1. conversion of aqueous [Co(NH3)3(H2O)3]²⁺ to [Co(NH3)3(OH)]⁺ and H⁺ accompanied by loss of 2 H2O molecules: ωB97M-V/SMD//B3LYP-D4 with 12 explicit outer waters (remark: this method missed its lab check; the method's mean absolute error on like measurements is 1.6 log units) dissociation constant (pKa, 25 °C) 12.7, standard reaction free energy ΔG° at 25 °C 72.5 kJ/mol
2. gas-phase dissociative electron attachment e⁻ + MeSH → CH2SH + H⁻, parent molecule: methanethiol: r2SCAN-D4//ωB97X-D3(BJ) (remark: not checked against measurements) thermodynamic energy threshold E_thr at 0 K 3.12 eV
3. the reaction CCHCH2CCCHCHC* → CHCHCCCH2CHC* + C* on Ir(111): r2SCAN+rVV10//rev-vdW-DF2 (remark: not checked against measurements) reaction energy relative to isolated adsorbed species, without coadsorbate interactions 0.10 eV
4. the gas-phase reaction Se(nPr)Cl → SeCl + nPr: ωB97M-V//PBE0-D3(BJ) DH_298 (bond dissociation enthalpy) 255.9 kJ/mol, ΔG (298 K, 1 bar) 205 kJ/mol, ΔG (500 K, 1 bar) 170 kJ/mol, ΔG (700 K, 1 bar) 135 kJ/mol
5. OH-terminated α-cristobalite SiO2(101) with 4.9 single Si-OH groups per nm², band of the rock of CH3 bonded to Ga (3 modes per cell) at the reacting site after the step O-H* + GaMe3 → O-GaMe2* + CH4, 1.6 nm² per periodic cell: r2SCAN+rVV10 (remark: such values missed their lab check in r2SCAN+rVV10; the product may have lower forms) harmonic frequency ω of the band's lowest-frequency mode 712 cm⁻¹, highest harmonic frequency in the band 772 cm⁻¹, harmonic frequency (E ⊥ surface) 767 cm⁻¹, harmonic wavenumber for an electric field parallel to the surface 740 cm⁻¹
6. gaseous Mo(CO)4(N2)⁺, doublet, cation of: tetracarbonyl(dinitrogen)molybdenum: ωB97X-D3(BJ) maximum bond angle θ(C-Mo-N) 177 deg
7. gas-phase dissociation Si(vinyl)Cl2 → SiCl2 + C2H3: r2SCAN-D4//ωB97X-D3(BJ) (remark: not checked against measurements) 0 K bond dissociation energy 2.47 eV
8. indium gallium zinc oxide (space group R3m), O vacancy, ordered model, O site with 1 Ga and 3 In neighbors, q = +2, defect density 1e20 cm⁻³, without phonon-carrier scattering, isotropic average: PBEsol (partly with r2SCAN force constants) + T-matrix and Boltzmann transport (remark: the same calculation in r2SCAN missed its lab check on dopants that give free carriers; the defect's scattering is probably a little low; the real, disordered material conducts heat much less well; probably a little high, from the phonon mesh; a lower structure may have been missed; this charge state may not be the stable one) lattice thermal conductivity suppression (1 − κ_L/κ_L,0) at 300 K 16 %, Δ(1/κ) at 300 K 8.2 m K/kW
9. dissociative electron attachment to gas-phase As(O)H yielding AsH⁻ + O: B2GP-PLYP-D3(BJ)//ωB97X-D3(BJ) (remark: not checked against measurements) thermodynamic energy threshold E_thr at 0 K 3.64 eV
10. Sn(NMe2)4 adsorbed on bare C54-TiSi2(001), molecular adsorbate, areal density 0.64 nm⁻²: r2SCAN+rVV10 (remark: partly dissociated, with a bond stretched by over 18%; the thin slab distorts; the surface is metastable, as it has a lower form; at best metastable, as a reacted form is lower in r2SCAN+rVV10) substrate deformation energy E_def,sub 0.58 eV, adsorbate contribution to the deformation energy 2.91 eV, adsorbate-slab interaction energy, excluding deformation energies -7.03 eV, nonlocal correlation contribution to the adsorption energy (dispersion) -1.04 eV
11. 4H-silicon carbide (space group P63mc), Zr(Si) defect, 1×10²⁰ cm⁻³ neutral defects on silicon k sites in 4H: r2SCAN + T-matrix and Boltzmann transport (remark: this method missed its lab check) average phonon-defect relaxation rate 1/τ at 2 THz, mass mismatch only 0.43 ns⁻¹, average phonon-defect relaxation rate 1/τ at 3 THz, mass mismatch only 2.9 ns⁻¹, average phonon-defect relaxation rate 1/τ at 4 THz, mass mismatch only 15 ns⁻¹, average phonon-defect relaxation rate 1/τ at 6 THz, mass mismatch only 290 ns⁻¹, average phonon-defect relaxation rate 1/τ at 8 THz, mass mismatch only 97 ns⁻¹, average phonon-defect relaxation rate 1/τ at 12 THz, mass mismatch only 59 ns⁻¹
12. zinc-blende BP (space group F-43m), interstitial C: DD-RSH-CAM (remark: a lower state may be missing; this method missed its lab check) most positive stable charge state 1 e, minimum stable charge q_min -1 e
13. In-doped Si (Fd-3m, 7.7×10²⁰ cm⁻³, 1.56 at.% substitutional In), neutral dopants arranged periodically, fixed undoped r2SCAN cell, without spin-orbit interaction: LAK on r2SCAN geometries (remark: the same calculation in HSE06 missed its lab check) calculated shift in bandgap energy from the undoped to the doped crystal (host-like band edges) -0.170 eV
14. the gas-phase reaction V(vinyl)Cl3 → VCl3 + vinyl: a collision-limit estimate on ωB97M-V//PBE0-D3(BJ) (remark: not checked against measurements; unsure, as CCSD(T) disagrees) upper-bound log10 k(p→∞) at 200 °C, with k in s⁻¹ -2.3, upper-bound log10 k(p→∞) at 300 °C, with k in s⁻¹ 1.3, upper-bound log10 k(p→∞) at 400 °C, with k in s⁻¹ 3.9
15. clean Mo(110) surface, reaction [C4H7O]* + Mo(cht)(CO)3 → [C4H7O]Mo(cht)(CO)2* + CO (Mo(cht)(CO)3 = tricarbonyl(cycloheptatriene)molybdenum) at a full inhibitor layer of butanal (bound by butanal → C4H7O* + ½ H2; 5.9 per nm²), less one molecule per cell,, 1.54 nm² supercell, gas pressure 10 Pa: transition-state theory on optB88-vdW//r2SCAN+rVV10 (remark: not checked against measurements; a spectator ligand has slipped on or left its metal; an unconfirmed saddle; with estimated vibrations) log₁₀ of the net reaction rate per surface site (s⁻¹) at 150 °C, side reactions ignored -29.5, log₁₀ of the net reaction rate per surface site (s⁻¹) at 250 °C, side reactions ignored -24.7, log₁₀ of the net reaction rate per surface site (s⁻¹) at 350 °C, side reactions ignored -21.4
16. amorphous HfO2 surface at a coverage of 6.7 OH per nm², F atom (bonded to 2 Hf of the surface) of reacted F2 (split into 2 × F (on Hf)), surface coverage 0.84 nm⁻²: r2SCAN ΔSCF on r2SCAN+rVV10 geometries (remark: not checked against measurements; one small patch, and a learned potential made the glass; other products may be lower) ΔBE(F 1s) vs. F bonded to F in F2(g) -7.34 eV, ΔBE_initial(F 1s) vs F bonded to F in gas-phase F2 -4.36 eV, core-hole screening component of the F 1s XPS shift relative to F-bonded F in gaseous F2 -2.98 eV